DFT results

transition-state theory on PBEsol gives a single platinum adatom at a close-packed step of Nb(110) (remark: the same calculation in r2SCAN+rVV10 missed its lab check on barriers) a Γ_hop per path for step descent at 25 °C of 3.2e-07 s⁻¹, a Γ_hop per path for step descent at 100 °C of 0.0017 s⁻¹, a Γ_hop per path for step descent at 250 °C of 31 s⁻¹ and a Γ_hop per path for step descent at 400 °C of 7000 s⁻¹.